Computed values

Calculations on a layer of atomically adsorbed F on the CoAl(110) face terminated by both Al and Co (4.4 fluorine atoms per square nanometer) with rev-vdW-DF2 (remark: this method missed its lab check on pure metals) yield a mean adsorption energy per adsorbed F atom with respect to gaseous HF minus 0.5 H2, negative = exothermic of -1.12 eV.
Calculations on a layer of atomically adsorbed F on the TiSi(210) face terminated by both Si and Ti (axes b < c < a, 10.3 F atoms/nm²) with rev-vdW-DF2 (remark: this method missed its lab check on pure metals; metastable, as a structure with a displaced host atom lies lower) yield a mean adsorption energy per adsorbed F atom with respect to gaseous HF minus 0.5 H2, negative = exothermic of -1.08 eV.
With rev-vdW-DF2, we obtain for a layer of atomic F on the ferromagnetic Co(0001) surface (10.5 fluorine atoms per square nanometer) (remark: this method missed its lab check on pure metals; metastable, as a structure with another adatom moved lies lower) a mean adsorption energy per adsorbed F atom with respect to gaseous HF minus 0.5 H2, negative = exothermic of -0.45 eV.
With r²SCAN+rVV10 on rescaled rev-vdW-DF2 geometries, we obtain for a layer of atomically adsorbed F on the CoSi2(110) face terminated by both Co and Si (4.9 fluorine atoms per square nanometer) (remark: the same calculation in rev-vdW-DF2 missed its lab check on pure metals) a mean adsorption energy per adsorbed F atom with respect to gaseous HF minus 0.5 H2, negative = exothermic of -1.16 eV.
With r²SCAN+rVV10 on rescaled rev-vdW-DF2 geometries, we obtain for a layer of atomic F on the Rh(100) surface (10.4 F atoms/nm²) (remark: the same calculation in rev-vdW-DF2 missed its lab check on pure metals) a mean adsorption energy per adsorbed F atom with respect to gaseous HF minus 0.5 H2, negative = exothermic of -0.19 eV.